PBE gives the (0001) surface of α-quartz SiO2 (P3121) (7.3 Å film) an ionization potential (IP) of 8.43 eV. As measured, SiO2 (amorphous) has an ionisation energy of 9.4 eV. PBE predicts that Ge1 N4 Si1 Sn2 (Pma2) has a calculated band gap Eg of 0.83 eV. PBE predicts that the (101) surface plane of L10 iron platinum (10.9 Å thick film) (remark: doubtful: it includes the strain energy of another functional's geometry) has a surface formation energy of 1.93 J m⁻². PBEsol predicts that IrPdSi2 (Pmn21) has a volume per atom of 14.3 Å^3/atom.